DFT results

With r2SCAN, we obtain for EuO₇Si₂Zn₂ (No. 63) a formation energy from the elements of -2.65 eV atom⁻¹.
With r2SCAN+U, we obtain for CaCrF₅ (No. 71) a formation energy from the elements of -3.54 eV atom⁻¹.
Calculations on AsHSr₂ (No. 14) with r2SCAN+rVV10 yield a formation energy from the elements of -1.12 eV atom⁻¹.
With r2SCAN, we obtain for PrRe₄Si₂ (No. 65) a formation energy from the elements of -0.46 eV atom⁻¹.
With r2SCAN+rVV10, we obtain for Y3Sb2P (P-3m1) a formation energy from the elements of -1.53 eV atom⁻¹.
Calculations on Eu₂O₈SV (No. 119) with r2SCAN yield a formation energy from the elements of -2.73 eV atom⁻¹.
With r2SCAN, we obtain for SrRh4Ga6 (P-6m2) a formation energy from the elements of -0.59 eV atom⁻¹.
Calculations on Ag8Zn4Bi (I4/mmm) with r2SCAN yield a formation energy from the elements of -0.01 eV atom⁻¹.
With r2SCAN, we obtain for FePd₁₂Sb₃ (No. 123) a formation energy from the elements of -0.31 eV atom⁻¹.
Calculations on Ga₂Mg₆Zn (No. 71) with r2SCAN yield a formation energy from the elements of -0.05 eV atom⁻¹.
Calculations on Al₂In₃Zr₃ (No. 189) with r2SCAN yield a formation energy from the elements of -0.40 eV atom⁻¹.
Calculations on Ba₃O₆Ru (No. 12) with r2SCAN yield a formation energy from the elements of -2.26 eV atom⁻¹.
With r2SCAN, we obtain for FeSc₂ (No. 139) a formation energy from the elements of 0.03 eV atom⁻¹.
With r2SCAN+rVV10, we obtain for AsBa₄OTe (No. 63) a formation energy from the elements of -1.85 eV atom⁻¹.
With r2SCAN, we obtain for C₂CaNi (No. 38) a formation energy from the elements of -0.26 eV atom⁻¹.
With r2SCAN, we obtain for Fe₃Mo₆N₂Pt (No. 4) a formation energy from the elements of -0.23 eV atom⁻¹.
With r2SCAN, we obtain for Li3CoH6 (C2/m) a formation energy from the elements of -0.36 eV atom⁻¹.
Calculations on Nb2BS (P63/mmc) with r2SCAN yield a formation energy from the elements of -1.02 eV atom⁻¹.
Calculations on Nb₂SSe₃ (No. 164) with r2SCAN+rVV10 yield a formation energy from the elements of -1.02 eV atom⁻¹.
Calculations on ClPoSb (No. 186) with r2SCAN+rVV10 yield a formation energy from the elements of -0.52 eV atom⁻¹.
With r2SCAN, we obtain for F₆HoTl (No. 148) a formation energy from the elements of -3.19 eV atom⁻¹.
With r2SCAN, we obtain for Ba₂Cu₃I₂O₄ (No. 139) a formation energy from the elements of -1.51 eV atom⁻¹.
Calculations on Cu₈Rh (No. 139) with r2SCAN yield a formation energy from the elements of 0.01 eV atom⁻¹.
With r2SCAN, we obtain for Ag₂BaGaSn (No. 129) a formation energy from the elements of -0.35 eV atom⁻¹.